BaLaCuS2Se (Cmcm), point defect V_Ba⁰, 36-atom cell, from the pure elements; r²SCAN+D3(BJ)-ATM; defect formation energy 6.69 eV